Calculated properties

crystal; space group; case; method; result
PdSe; #135; carbon interstitial (C_i); the study of a defect in DD-RSH-CAM (with r²SCAN's lattice and size correction); "donor level below the CBM (DD-RSH-CAM) 0.32 eV; deepest defect level from the nearest band edge (DD-RSH-CAM) 0.32 eV"
NSiTi3; #63; hydrogen interstitial (H_i); DFT (r2SCAN); "E_bind (single H interstitial) 0.52 eV; ΔV on adding one H atom 1.4 Å3; Δμ_tot of the cell upon incorporation of a single H atom 0.00 μB"